Simulation summary

We ran PBEsol on a neutral Si vacancy (next to 2 Hf, 4 Si and 2 Ti) in HfTi3Si8 [Amm2] (36-atom cell, from the pure elements) and found that its formation energy is 1.53 eV.

We ran SevenNet-l3i5 (machine-learned potential) on a neutral Au_Ga center in Ga₂InAu₂ [P6₃/mmc] (30-atom supercell, referenced to the pure elements) and found that its formation energy is 0.44 eV.